[DD-PBE0] interstitial N2 in a-InGaZnO with In:Ga:Zn = 3:2:1, mean of void-adjacent sites (remark: a learned potential made the glass; not checked against measurements; a lower hop is often missed; one hop doesn't show how mobile it is): lowest barrier for an elementary N2 migration step at charge 0 = 1.59 eV
[DFT-r2SCAN] an O vacancy holding one H in amorphous Ga-Sn oxide (Ga:Sn = 1:1), mean over sites (remark: a learned potential made the glass; not checked against measurements): lowest single-hop barrier from metal-bound H to hydroxyl, charge state +1 = 1.13 eV
[HISS] Cl dopant at the O site of amorphous In-Zn-O with cation ratio In:Zn = 1:2, site average (remark: a learned potential made the glass; not checked against measurements; a lower hop is often missed; one hop doesn't show how mobile it is): lowest barrier to a single site-to-site hop of Cl, q = +1 = 1.96 eV
[DFT-HSE06] O interstitial in amorphous In-Ga-Zn-O (In:Ga:Zn = 3:1:1), mean over 3 sites with 2 In + 1 Ga + 1 Zn around the defect's anion (remark: a learned potential made the glass; not checked against measurements; it may sooner change its charge at most sites; a lower hop is often missed): lowest single-hop barrier (charge -2, the spare oxide ion moves on) = 0.66 eV
[HSE06 (relaxed in HSE06)] O-site vacancy in amorphous quaternary Ga–Sn–Zn–O, Ga:Sn:Zn = 1:2:4, site average (remark: a learned potential made the glass; not checked against measurements): minimum one-hop energy barrier for vacancy migration, charge +2 = 0.65 eV
[HISS] H interstitial in amorphous In-Si-Zn-O (In:Si:Zn = 3:1:2), site average (remark: a learned potential made the glass; not checked against measurements; in r2SCAN it would probably ionise first at some sites; a larger cell would probably lower r2SCAN's barrier at some sites): lowest single-hop barrier from metal-bound H to hydroxyl, charge state -1 = 1.25 eV
[DD-PBE0] F interstitial in amorphous In-Ga-Zn-O (In:Ga:Zn = 4:2:3), site average (remark: a learned potential made the glass; not checked against measurements; a lower hop is often missed; one hop doesn't show how mobile it is): lowest barrier to a single site-to-site hop of F, q = -1 = 1.37 eV
[HSE06 (relaxed in HSE06)] O interstitial in amorphous In-Ga-Zn-O (In:Ga:Zn = 5:1:3), site average (remark: a learned potential made the glass; not checked against measurements; it may sooner change its charge at most sites; a lower hop is often missed): lowest single-hop barrier (charge -2, the spare oxide ion moves on) = 0.98 eV, lowest single-hop barrier (charge 0, the O-O bond passes to another pair of O) = 1.44 eV